Computed values

[PBEsol on r2SCAN geometries] Pt/a-HfO2/Pt junction with (111)-oriented electrodes, model's only Hf atom bonded to five O and one Pt in the amorphous HfO2 in a stack (remark: atoms' shifts narrowly missed their lab check; one small model of the interface; the stack has a lower, rebuilt form; the shift's zero is unsure by a few tenths of an eV; the frozen core made Hf's shifts 21% too large in test molecules): initial-state Hf 4f binding-energy shift (relative to the mean line 3 to 5.5 Å from the metal in the amorphous HfO2) = 0.34 eV
[PBEsol on HSE06+D3(BJ) geometries] amorphous HfO2/monolayer WSe2 stack, model's only Hf atom bonded to five O and one Se in the amorphous HfO2 in a stack (remark: atoms' shifts narrowly missed their lab check; one small model of the interface; the frozen core made Hf's shifts 21% too large in test molecules): initial-state Hf 4f binding-energy shift (relative to the mean line inside the amorphous HfO2) = -0.08 eV
[PBEsol on HSE06 geometries] HfO2-covered, gallium-terminated GaAs(001), model's only Hf atom bonded to five O in the amorphous HfO2 in a stack (remark: atoms' shifts narrowly missed their lab check; one small model of the interface; the frozen core made Hf's shifts 21% too large in test molecules): initial-state Hf 4f binding-energy shift (relative to the mean line inside the amorphous HfO2) = -0.14 eV
[PBEsol on HSE06+D3(BJ) geometries] amorphous HfO2/monolayer WS2 stack, model's only Hf atom bonded to five O and one S in the amorphous HfO2 in a stack (remark: atoms' shifts narrowly missed their lab check; one small model of the interface; the frozen core made Hf's shifts 21% too large in test molecules): initial-state Hf 4f binding-energy shift (relative to the mean line inside the amorphous HfO2) = -0.13 eV
[PBEsol on r2SCAN geometries] a-HfO2 between two TaN(001) contacts (4.8 extra O/nm²), model's only Hf atom bonded to five O and one N in the amorphous HfO2 in a stack (remark: atoms' shifts narrowly missed their lab check; one small model of the interface; the stack has a lower, rebuilt form; the shift's zero is unsure by a few tenths of an eV; the frozen core made Hf's shifts 21% too large in test molecules): initial-state Hf 4f binding-energy shift (relative to the mean line 3 to 5.5 Å from the metal in the amorphous HfO2) = 0.19 eV
[PBEsol on r2SCAN geometries] W/a-HfO2/W junction with (110)-oriented electrodes, model's only Hf atom bonded to four O and two W in the amorphous HfO2 in a stack (remark: atoms' shifts narrowly missed their lab check; one small model of the interface; the stack has a lower, rebuilt form; the shift's zero is unsure by a few tenths of an eV; the frozen core made Hf's shifts 21% too large in test molecules): initial-state Hf 4f binding-energy shift (relative to the mean line 3 to 5.5 Å from the metal in the amorphous HfO2) = -0.65 eV